Calculated properties

crystal; space group; method; result
Sr2PdPt3Zn4; No. 115; DFT (r2SCAN); "shear modulus μ 27.7 GPa; tensile modulus 75.8 GPa; Poisson's ratio ν 0.37; density 9.64 g/cm3; K 94.6 GPa; universal anisotropy factor AU 0.58"
Rb3CeNd2Se6; No. 12; r²SCAN+rVV10; "mean Rb Bader volume 28.7 Å³; mean Ce Bader volume 21.6 Å³; mean Nd Bader volume 20.3 Å³; mean Se Bader volume 40.2 Å³"
LaCu; No. 62; DFT (r2SCAN); "elastic stiffness C11 71.5 GPa; elastic stiffness C12 33.9 GPa; elastic stiffness C13 55.1 GPa; elastic stiffness C22 83.7 GPa; elastic stiffness C23 32.7 GPa; elastic stiffness C33 79.9 GPa"
Zn2CoO4; No. 91; r²SCAN+U; CBM effective mass 8.10 m₀